Calculated properties

According to DFT (r2SCAN), Co2InNb2 [#127] has a mean atomic volume of 15.5 Å3/atom.
At the hybrid DFT (HSE06) level, magnesium indium selenide [#166] shows a mean atomic volume of 28.8 Å3/atom.
At the DFT (r2SCAN) level, CsCl-type cobalt monoaluminide shows a mean atomic volume of 11.4 Å3/atom.
According to r2SCAN+rVV10, GdTe6Ti3 [#148] has a mean atomic volume of 29.0 Å3/atom.
According to DFT (PBE), Cr3F6O6Sb4 [#197] has a mean atomic volume of 15.2 Å3/atom.
According to DFT (r2SCAN), Ta7Fe4Si2C7 [I4/mmm] has a mean atomic volume of 11.3 Å3/atom.
At the hybrid DFT (HSE06) level, FeNiO4V [#74] shows a mean atomic volume of 10.3 Å3/atom.
According to DFT (r2SCAN), Be2PtZr [#225] has a mean atomic volume of 13.0 Å3/atom.